First-principles data

## amorphous InGaZnO4 of low density (5.53 g/cm³), In atom (bonded to 6 O at 2.10 to 2.28 Å), defect-free, quenched sample 3
HSE06 on r2SCAN geometries results
remark: such values missed their lab check, which had only other elements; a learned potential made the glass
C_Q(¹¹⁵In): 78 MHz